GaAl2N3 (100) (space group I-4m2), film thickness 9.4 Å / AM05 / ionization energy 5.5 eV